We ran rev-vdW-DF2 on Ir(CH2CH)(acac) on Ir(100) (acac: acetylacetonate) and found that its maximum Ir-C bond length within the adsorbate is 2.18 angstrom.